Hg2Cd2S3Te (Cm) | PBEsol | formation energy per atom: -0.33 eV atom⁻¹
monoclinic HfGeN₂O (Cc, No. 9), (001) biaxial strain, ε = -1% | TASK | calculated direct band gap: 5.191 eV
MnFe5Pd2 (Pmmm) | PBEsol | total magnetic moment per atom: 2.20 Bohr magnetons per atom
orthorhombic V₆WPd (Pmmm, No. 47) | r2SCAN+rVV10 | mean atomic volume: 13.6 Å^3/atom